Calculated properties

formula & case & functional & remark & segregation energy at the most stable site, relative to a substitutional site in bulk Si (negative = favorable segregation) [eV] \\
\hline
C substituting for Si at the Σ5 (210)[001] symmetric tilt grain boundary in diamond-cubic Si & q = 0, boundary area per solute 0.99 nm² & DD-PBE0 & not checked against measurements & -0.42 \\